{"compound": "SnClI", "space_group": "#62", "system": "+0.5% uniaxial strain along [010]", "method": "HSE06@PBE", "theoretical band-gap energy [eV]": 3.10}
{"compound": "ZnLi2GeS4", "space_group": "#31", "method": "r2SCAN", "theoretical band-gap energy [eV]": 2.74, "measured": "ZnLi2GeS4 (α, orthorhombic): band gap = 4.07 eV"}
{"compound": "GaIn4Sb4As", "space_group": "#119", "method": "PBEsol", "theoretical band-gap energy [eV]": 0.00}
{"compound": "Ru2FeAl intermetallic", "space_group": "#225", "system": "-0.8% biaxial strain in the (110) plane", "method": "HSE06", "remark": "not the ground state", "theoretical band-gap energy [eV]": 0.00}
{"compound": "CrPt7 intermetallic", "space_group": "#139", "system": "+1.5% uniaxial strain along [001]", "method": "r2SCAN", "theoretical band-gap energy [eV]": 0.00}
{"compound": "BaSnO3 (barium stannate)", "space_group": "#148", "method": "GLLB-SC", "theoretical band-gap energy [eV]": 5.39, "measured": "BaSnO3 (perovskite, Pm-3m): band gap = 3.1 eV"}
{"compound": "CuGe2 (copper germanide)", "space_group": "#12", "method": "HSEsol", "theoretical band-gap energy [eV]": 0.00}
{"compound": "InTa4C2As", "space_group": "#187", "method": "PBEsol", "theoretical band-gap energy [eV]": 0.00}